Within r2SCAN meta-GGA, Be2CuRu in P4/mmm, #123 is found to have a cell volume per atom of 10.1 Å3/atom.

Within the study of a defect (r²SCAN+rVV10, against HSE06's band edges), Cu vacancy in CuIn2PS2 in I-4m2 is found to have a defect formation energy for a midgap Fermi level, minimized over the allowed atomic chemical potentials of 0.89 eV.

Within r²SCAN+rVV10, a (1 1 0)-oriented ordered AgGa0.5Al0.5Te2 surface in I-4, #82 (remark: perhaps lowered by a distortion) is found to have a specific surface energy of 0.59 J m-2.

a (0001)-oriented Hf3Li4S8 surface in R-3m, #166 was studied in r²SCAN+rVV10, where its electron affinity at the semilocal level equals 3.03 eV and its ionisation potential from a semi-local functional equals 4.61 eV.

Interstitial Mn in RuO4 in P-43n was studied in r²SCAN+rVV10, against HSE06's band edges, where its donor level below the CBM equals 0.40 eV and its energy separation between the deepest defect level and the nearest band edge equals 1.35 eV.

a (1 0 0)-oriented SnAl4O7 surface in C2/c, #15 was studied in r²SCAN+rVV10, where its ionisation potential from a semi-local functional equals 6.24 eV and its electron affinity at the semilocal level equals 2.98 eV.

a (0 0 1)-oriented Zr4HfN4 surface in I4/m, #87 was studied in the study of adsorption in HSE06+D4 (starting from r²SCAN's structures), where its H* adsorption energy ΔE_ads (hybrid DFT, HSE06+D4) equals -0.80 eV.

Mo7Nb8SbO32 in Fmm2, #42 was studied in HSE06 hybrid DFT, where its cell volume per atom equals 12.0 Å3/atom.

Within the study of adsorption in HSE06 (starting from r²SCAN's structures), a (0 2 1)-oriented Hf3NaN4 surface in Cmmm, #65 is found to have a ΔE_H* (HSE06) of -0.28 eV, a ΔE_S* (HSE06) of -1.20 eV and a HSE06 adsorption energy difference ΔE_H* − ΔE_S* of 0.92 eV.

Within r2SCAN meta-GGA, the (111) surface of Cu2ZrSn in Fm-3m (slab: large) is found to have an E_ad of H using r²SCAN of -0.641 eV.

Within r2SCAN meta-GGA, ordered Mg0.5Cd0.5SiSb2 in I-4, #82 (remark: no self-trapped carrier was found) is found to have an E_ST (hole) of 0.00 eV.

Within r2SCAN meta-GGA, the (100) surface of Ca3Sn2O7 in Cmc21 is found to have a specific surface energy of 0.96 J m-2.

Ag4GaIr3S8O32 in P-1, #2 was studied in r²SCANh, where its calculated E_gap equals 3.38 eV.

NbBa2O4 in I4/mmm, #139 was studied in r2SCAN meta-GGA, where its cell volume per atom equals 16.1 Å3/atom.

Within HSE06+D3, InAlSb2 in P-4m2 is found to have a magnetic moment per atom of 0.00 μB/atom.

Within r²SCAN+rVV10, TiLaSb3 in Pbcm, #57 is found to have a mass per unit volume of 6.90 g/cc, a ΔE vs. competing phases of 6 meV atom⁻¹, an E_coh per atom of 4.39 eV/atom and a Fermi-level density of states of 0.42 per eV per atom.

InHgY in P6_3mc, #186 was studied in r2SCAN meta-GGA, where its mass per unit volume equals 9.02 g/cc, its ΔE vs. competing phases equals -66 meV atom⁻¹, its E_coh per atom equals 2.94 eV/atom and its Fermi-level density of states equals 0.14 per eV per atom.

Within r²SCAN+rVV10, NiV2S4 in P-3m1 is found to have a magnetic moment per atom of 0.00 μB/atom.

Sr4Sn11ReO16 in P1 was studied in r2SCAN meta-GGA, where its largest atomic magnetic moment equals 0.42 μB, its magnetic polarization J equals 0.00 T and its FM stabilisation energy against the most favourable competing order equals -2 meV per magnetic atom.

AlSbO3 in R3m was studied in DFT-LDA, where its mass per unit volume equals 6.00 g/cc and its ΔE vs. competing phases equals 82 meV atom⁻¹.

a (0 1 0)-oriented NbZr2C2 surface in C2/m, #12 was studied in r2SCAN meta-GGA, where its E_ad of H using r²SCAN equals -1.11 eV, its OH adsorption energy using the regularized-restored SCAN (r²SCAN) functional equals -2.575 eV and its r2SCAN adsorption energy of H relative to that of OH equals 1.47 eV.

a (1 1 0)-oriented ReNbTa2 surface in Fm-3m, #225 was studied in r2SCAN meta-GGA, where its r2SCAN-calculated energy of nondissociative adsorption of H2O equals -0.83 eV.

Within r2SCAN meta-GGA, ordered MgSn0.5Ge0.5P2 in I-4, #82 (elements: Mg and Sn) is found to have an energy cost of the most favourable interchange of one magnesium atom and one tin atom of 0.96 eV.

The (101) surface of Ag8Mg16InGa7Te32 in I-42m was studied in r2SCAN meta-GGA, where its specific surface energy equals 0.40 J m-2.

Within r²SCAN+rVV10, Co2Y5B6 in R-3m, #166 is found to have a ΔH_f of -0.53 eV/atom.

The aluminum self-interstitial (Al(i)) in Al2MgSe4 in R-3m, #166 was studied in a hydrogen-like model (on r²SCAN+rVV10's band mass) (remark: a hydrogen-like estimate), where its depth of the defect donor level below the conduction band edge (DD-RSH-CAM functional) equals 0.04 eV.

CoVAs in Pnma, #62 was studied in r2SCAN meta-GGA, where its elongation of the equilibrium morphology equals 1.05, its flatness of the equilibrium crystal habit equals 1.1, its area fraction of the dominant facet family in the Wulff shape equals 28 %, its Wulff-shape surface energy Σγ_hkl A_hkl/ΣA_hkl equals 1.76 J m-2, its E_form (5 nm NP) equals -0.264 eV/atom and its Wadell sphericity of the Wulff polyhedron equals 0.94.

InCu6Ge in Pmm2, #25 was studied in r²SCAN+rVV10, where its mass per unit volume equals 9.13 g/cc, its ΔE vs. competing phases equals 22 meV atom⁻¹, its E_coh per atom equals 3.93 eV/atom and its Fermi-level density of states equals 0.29 per eV per atom.

Within r2SCAN meta-GGA, a (1 1 0)-oriented CsCl-type CoSi surface is found to have a specific surface energy of 1.02 J m-2.

Within HSE06 hybrid DFT, double perovskite OsInSr2O6 is found to have a calculated E_gap of 2.50 eV.

Within r2SCAN meta-GGA, Sn5Co3Ge in C2/m, #12 is found to have a mean formation energy of a set of vacancies of 1.45 eV.

NiYGe2 in Cmcm, #63 was studied in r2SCAN meta-GGA, where its mass per unit volume equals 6.91 g/cc, its ΔE vs. competing phases equals -16 meV atom⁻¹, its E_coh per atom equals 4.87 eV/atom and its Fermi-level density of states equals 0.39 per eV per atom.